Crystal, Case, Theory, Remark, Relative energy of the final state (zero: separated neutral site and NH₃ gas molecule) [eV]
regular In–O bond near the interface between amorphous InGaZnO₄ and amorphous Al₂O₃ on top of it, "2.0 Å into the amorphous InGaZnO4 from interface 1, total charge 0, reaction: In-O + NH3 → In-NH2 + H-O", r2SCAN+rVV10, one path at one site in one model; the bonds that change differ from those named; an end point may not be fully relaxed; the path dips below its end; not checked against measurements, 0.04